- layered hexagonal MgMoN2, -0.5% uniaxial strain along [11-20]: TASK mean electron mass 0.57 m_e
- strontium calcium indium arsenide (Sr2CaIn2As4) in C2/m, No. 12: r²SCAN mean electron mass 0.26 m_e